Simulation summary

MnAl3, (100) film, about 9 Å thick by PBEsol -> magnetic moment 0.18 Bohr magnetons per atom
tetragonal Ir₄CuGa₃ (space group No. 139), (100) surface, slab thickness = 8.5 Å by HSE06 -> workfunction 5.01 eV
MgSc4Ir2Cu (space group R-3m), neutral Cu-on-Ir antisite, 32-atom cell, from the pure elements by HSE06 (remark: doubtful: it includes the strain energy of another functional's geometry) -> defect formation energy 2.16 eV
tetragonal CaMgLa₄Zn₆ (space group No. 139) by r²SCAN -> formation enthalpy -0.27 eV/atom
tetragonal LaCoIn₅ (space group No. 123), In_Co⁰ defect, 28-atom cell, chemical potentials of the pure elements by AM05 (remark: doubtful: it includes the strain energy of another functional's geometry) -> defect formation energy 0.71 eV
rhombohedral AlB₃As₄ (space group No. 160), (11-20) surface, slab thickness = 5.2 Å by r2SCAN+SOC -> computed band gap 0.00 eV
monoclinic MgHgSe₂ (space group No. 8) by r²SCAN -> density 5.711 g/cc, mean NN distance 2.596 angstrom, a 14.24 angstrom, unit-cell parameter b 4.309 angstrom, c 7.376 angstrom, interaxial angle β in the conventional cell 100.3 degrees
trigonal CaSnTeO₆ (space group No. 149), (11-20) surface, slab thickness = 7.9 Å by r²SCAN -> ionization energy 7.16 eV
tetragonal Zr₂Nb₂CN (space group No. 99), Vac_Zr⁰ defect (next to 1 N), 24-atom cell, chemical potentials of the pure elements by PBEsol -> defect formation energy 2.90 eV
orthorhombic Y₅Ni₂As (space group No. 69), Vac_As⁰ defect, 32-atom cell, chemical potentials of the pure elements by PBEsol -> defect formation energy 3.80 eV
chalcopyrite copper gallium selenide, W_Cu defect, substitution level 1/10 by HSE06 -> computed largest eigenvalue gap in the neighborhood of the Fermi level 0.566 eV, computed energy separation between the highest filled and lowest empty states 0.000 eV [expt.: undoped CuGaSe2 (chalcopyrite, I-42d): band gap 1.63 eV (298 K)]
monoclinic MgZnSnO₄ (space group No. 8), Vac_Sn⁰ defect (6-fold site), 28-atom host supercell by r2SCAN50 -> computed energy separation between the highest filled and lowest empty states 3.311 eV, total magnetization of the cell 4 Bohr magnetons, maximum atom-resolved spin moment 0.863 Bohr magnetons
monoclinic K₂C₄N₄IBr (space group No. 12) by LDA (remark: doubtful) -> directionally averaged hole effective mass (harmonic mean) 1.762 m0
monoclinic Ru₃Pd₄ (space group No. 12) by PET-MAD-S 1.6 (machine-learned potential) -> B_0 204 GPa
AlB2-type YB2 (space group P6/mmm) by MS1 -> density of states N(E) averaged over approximately E_F ± 0.4 eV 0.305 states/eV per atom
MoAsP (space group P1) by HSE06 (remark: doubtful: it includes the strain energy of another functional's geometry) -> energy relative to the composition-weighted average of MoP₂ and MoAs₂ in their Cmc21 forms 24.07 meV per atom
rhombohedral KBiTe₂ (space group No. 166), (10-10) surface, slab thickness = 5.2 Å by PBEsol -> γ_surf 0.50 J/m2
tetragonal ZrTiCu₂Si₄ (space group No. 99), Si_Cu⁰ defect, 32-atom cell, chemical potentials of the pure elements by r2SCAN+SOC (remark: doubtful: it includes the strain energy of another functional's geometry) -> defect formation energy 0.06 eV
rhombohedral Sc₄Au₃Sn (space group No. 166), Al_Sn defect, substitution level 1/4 by PBEsol -> density of states N(E) averaged over approximately E_F ± 0.4 eV 0.852 states/eV per atom
monoclinic Hf₂RuSi₂ (space group No. 12), Mn_Ru defect, substitution level 1/6 by AM05 (remark: doubtful: it includes the strain energy of another functional's geometry) -> substitution energy E_sub 0.52 eV
D1a MoNi₄, (101) surface, slab thickness = 11.9 Å by BEEF-vdW (remark: doubtful: it includes the strain energy of another functional's geometry) -> γ_surf 2.66 J/m2
TiAl3-type Pd₃In (space group No. 139), Re_In defect, substitution level 1/8 by LDA -> density of states N(E) averaged over approximately E_F ± 0.4 eV 0.607 states/eV per atom
rhombohedral Mg₂InCr₃S₈ (space group No. 166) by WC (remark: not the ground state) -> maximum atom-resolved spin moment 2.903 Bohr magnetons
Ba2AgSbO6 (space group I4/m), neutral Sb vacancy, 50-atom cell by DD-r2SCANH (remark: doubtful) -> computed largest eigenvalue gap in the neighborhood of the Fermi level 0.849 eV